MgPd3Sn (space group C2/c) by r²SCAN -> DOS(EF) 0.31 per eV per atom
Ba4Cu3Ag (space group Pmm2) by r²SCAN -> DOS(EF) 0.74 per eV per atom
Ni2CoGe (space group P4/mmm) by r²SCAN -> DOS(EF) 0.40 per eV per atom
La2YC6 (space group C2/m) by r²SCAN -> DOS(EF) 0.30 per eV per atom
Dy2Ni3Si5 (space group Ibam) by r²SCAN -> DOS(EF) 0.24 per eV per atom
Sc14MgZr (space group Amm2) by r²SCAN -> DOS(EF) 0.89 per eV per atom
Rb3Au7 (space group Cmmm) by r²SCAN -> DOS(EF) 0.21 per eV per atom
magnesium germanide (space group P4/nmm) by r²SCAN -> DOS(EF) 0.27 per eV per atom
Eu2Ge (space group Pnma) by r²SCAN -> DOS(EF) 0.22 per eV per atom
Sc6Ni7Zn16 (space group Fm-3m) by r²SCAN -> DOS(EF) 0.57 per eV per atom
Gd3AlC (space group Pm-3m) by r²SCAN -> DOS(EF) 0.083 per eV per atom
Cu2Al (space group I4/mmm) by r²SCAN -> DOS(EF) 0.22 per eV per atom